First-principles data

We ran r2SCAN meta-GGA on the (001) surface of CoPt [Pmma] (ending in Pt over Co) and found that its isotropic part of the surface stress tensor (positive for tension) is 2.4 N/m.
We ran r²SCAN+rVV10 on the (100) facet of monoclinic Nb3Se5Cl7 [P21/m, no. 11] (2 Cl termination above Se, Nb and Se2Cl) and found that its isotropic part of the surface stress tensor (positive for tension) is 0.2 N/m.
We ran r2SCAN meta-GGA on the (010) surface of TaSn2 [Fddd] (ending in half a plane of Ta2Sn2 over Sn) and found that its isotropic part of the surface stress tensor (positive for tension) is 1.2 N/m.
When the (111) facet of cubic Co3SnB [Pm-3m, no. 221] (a half-occupied layer of B termination above Co3Sn) is calculated with r2SCAN meta-GGA, the isotropic part of the surface stress tensor (positive for tension) is 2.7 N/m.
We ran r2SCAN meta-GGA on the (001) facet of orthorhombic NiCu [Pmmn, no. 59] (Cu termination above Ni) and found that its isotropic part of the surface stress tensor (positive for tension) is 2.6 N/m.
We ran r2SCAN meta-GGA on the (100) facet of γ-Nb4N3 [I4/mmm, no. 139] (Nb4N3 termination above Nb4N3) and found that its isotropic part of the surface stress tensor (positive for tension) is 3.9 N/m.
We ran r2SCAN meta-GGA on the (112) facet of orthorhombic LaNi2AsN [Cmcm, no. 63] (Ni termination above As) and found that its isotropic part of the surface stress tensor (positive for tension) is 0.9 N/m.
When the (001) facet of monoclinic BaW2O6 [C2/m, no. 12] (a half-occupied layer of Ba termination above 3 O) is calculated with r²SCAN+U, the isotropic part of the surface stress tensor (positive for tension) is -0.6 N/m.
We ran r2SCAN meta-GGA on the (001) surface of K3LiP2O7 [C2221] (ending in half a plane of K over O) and found that its isotropic part of the surface stress tensor (positive for tension) is 0.0 N/m.
We ran r2SCAN meta-GGA on the (111) facet of orthorhombic LaOs2B2 [Fddd, no. 70] (La termination above B) and found that its isotropic part of the surface stress tensor (positive for tension) is 2.1 N/m.
We ran r²SCAN+rVV10 on the (001) facet of orthorhombic SiTe3 [Pnma, no. 62] (SiTe3 termination above SiTe3) and found that its isotropic part of the surface stress tensor (positive for tension) is 0.0 N/m.
When the (010) facet of wurtzstannite Cu2ZnSnS4 (2 S termination above 2 Cu) is calculated with r2SCAN meta-GGA, the isotropic part of the surface stress tensor (positive for tension) is -0.1 N/m.
When the (001) facet of monoclinic Y5BiTe5 [C2/m, no. 12] (a half-occupied layer of Te termination above YTe) is calculated with r²SCAN+rVV10, the isotropic part of the surface stress tensor (positive for tension) is 0.4 N/m.
We ran r2SCAN meta-GGA on the (10-11) facet of rhombohedral LaY2Ni9 [R-3m, no. 166] (a half-occupied layer of La termination above Ni) and found that its isotropic part of the surface stress tensor (positive for tension) is 2.7 N/m.
When the (110) facet of orthorhombic RuSi [Immm, no. 71] (Si termination above 2 Ru) is calculated with r2SCAN meta-GGA, the isotropic part of the surface stress tensor (positive for tension) is 1.2 N/m.
When the (001) facet of alpha-ZnMoO4 (3 O termination above Zn) is calculated with r2SCAN meta-GGA, the isotropic part of the surface stress tensor (positive for tension) is -0.2 N/m.
When the (001) facet of orthorhombic Mg6Ge2Si [Immm, no. 71] (a half-occupied layer of Mg2Si termination above Mg2Ge) is calculated with r2SCAN meta-GGA, the isotropic part of the surface stress tensor (positive for tension) is 0.4 N/m.
When the (010) facet of monoclinic Sr2YRhO6 [P21/c, no. 14] (O termination above O and Sr) is calculated with r2SCAN meta-GGA, the isotropic part of the surface stress tensor (positive for tension) is -0.5 N/m.
We ran r2SCAN meta-GGA on the (10-11) facet of hexagonal Er5Ge3C [P63/mcm, no. 193] (a half-occupied layer of C termination above Er) and found that its isotropic part of the surface stress tensor (positive for tension) is 0.4 N/m.
When the (001) surface of BaPt2Si2 [C2/c] (ending in Si over Pt) is calculated with r2SCAN meta-GGA, the isotropic part of the surface stress tensor (positive for tension) is 0.5 N/m.
We ran r2SCAN meta-GGA on the (001) facet of orthorhombic SrAu2 [Imma, no. 74] (Sr termination above 2 Au) and found that its isotropic part of the surface stress tensor (positive for tension) is 0.4 N/m.
When the (110) facet of cubic LaMg3 [Fm-3m, no. 225] (LaMg3 termination above LaMg3) is calculated with r2SCAN meta-GGA, the isotropic part of the surface stress tensor (positive for tension) is 0.7 N/m.
We ran r2SCAN meta-GGA on the (111) surface of B2 FeRh [Pm-3m] (ending in half a plane of Fe over Rh) and found that its isotropic part of the surface stress tensor (positive for tension) is 1.3 N/m.
We ran r²SCAN+rVV10 on the (110) facet of orthorhombic BaPdS2 [Cmcm, no. 63] (Ba termination above S) and found that its isotropic part of the surface stress tensor (positive for tension) is 0.6 N/m.